Simulation summary

1. theta-alumina, Fe diffusing interstitially, path: the lowest for long-range travel along one line, charge +3: GGA-PBEsol (remark: a rival form or path lies close; the supercell may bias an open shell's anisotropy; not checked against measurements) dE_m/dε for in-plane biaxial strain, (001) plane (ε > 0 in tension) -23 meV/%, dE_m/dε (uniaxial stress ∥ [100], tensile ε > 0) -6 meV/%
2. alpha-calcium fluoride, Ag diffusing interstitially, path: the lowest for long-range travel, charge 0: GGA-PBEsol (remark: the supercell may bias an open shell's anisotropy; not checked against measurements) dE_m/dε for in-plane biaxial strain, (001) plane (ε > 0 in tension, min. over orientations) -8 meV/%, maximum ∂Em/∂ε_biax over orientations, (001) plane, tensile strain positive 0 meV/%, minimum strain derivative of the migration barrier over orientations, uniaxial stress along [110] (tensile strain positive) -36 meV/%, max. dE_m/dε over orientations (uniaxial stress ∥ [110], tensile ε > 0) 37 meV/%
3. rutile germanium dioxide in P4₂/mnm, No. 136, vanadium diffusing interstitially, path: the lowest for long-range travel along one line, charge +3: HSE (remark: the supercell may bias an open shell's anisotropy; not checked against measurements) dE_m/dε for in-plane biaxial strain, (001) plane (ε > 0 in tension) -55 meV/%, dE_m/dε (uniaxial stress ∥ [100], tensile ε > 0) -15 meV/%
4. sinoite (disilicon dinitride oxide), Mo diffusing interstitially, path: the lowest for long-range travel along one line, charge +2: r²SCAN (remark: a rival form or path lies close; the supercell may bias an open shell's anisotropy; not checked against measurements) dE_m/dε for in-plane biaxial strain, (001) plane (ε > 0 in tension) -10 meV/%, dE_m/dε (uniaxial stress ∥ [100], tensile ε > 0) -14 meV/%
5. wurtzite beryllium oxide, Ag diffusing interstitially, path: the lowest for long-range travel within one plane, charge 0: GGA-PBEsol (remark: a rival form or path lies close; the supercell may bias an open shell's anisotropy; not checked against measurements) dE_m/dε for in-plane biaxial strain, (001) plane (ε > 0 in tension) -111 meV/%, minimum strain derivative of the migration barrier over orientations, uniaxial stress along [100] (tensile strain positive) -96 meV/%, max. dE_m/dε over orientations (uniaxial stress ∥ [100], tensile ε > 0) 17 meV/%